Calculated properties

r2SCAN + SOC gives MnCoRh₄Ga₂ (space group #123) an orbital moments (spins along c, Mn) of 0.019 μB, an orbital moments (spins along c, Co) of 0.094 μB, an orbital moments (spins along c, Rh) of 0.021 μB, an orbital moments (spins along a, Mn) of 0.021 μB, an orbital moments (spins along a, Co) of 0.094 μB and an orbital moments (spins along a, Rh) of 0.017 μB. r2SCAN meta-GGA gives CrCo₂ (space group #63) a Curie Weiss temperature of -436 K. r2SCAN meta-GGA gives Ag₂CdF₆ (space group #2) an electron mass (at 6° from [10−1]) of 10 m_e and an electron mass (at 29° from the normal to the bc plane) of 29 m_e. r2SCAN meta-GGA predicts that TiCo2Zn (space group P4/mmm) has a Curie Weiss temperature of -206 K. r2SCAN+rVV10 gives AuMo₆Se₆ (space group #12) a field gradient Vzz (Au) of -25.1 ×10²¹ V/m², a field gradient's asymmetry (Au) of 0.09, a quadrupole coupling size (Au) of 332 MHz and a highest NQR line (Au) of 166 MHz. r2SCAN meta-GGA gives Ba₅TaN₄F₂ (space group #38) an electron density of states mass of 2.5 m_e, an effective density of conduction states at 300 K of 9.8e+19 per cm³, a distance to the next conduction band of its spin of 0.01 eV, a hole mass of 3.7 m_e, a hole density of states mass of 6.4 m_e and an effective density of valence states at 300 K of 4.1e+20 per cm³. r2SCAN meta-GGA predicts that BaAu₂(SO₄)₄ (space group #12) (for T = 300 K) has a frequency below which heat is carried (90%) of 331 cm-1. r2SCAN+rVV10 gives Ca₂Au₂Bi (space group #127) a quadrupole coupling size (Au) of 253 MHz and a highest NQR line (Au) of 139 MHz.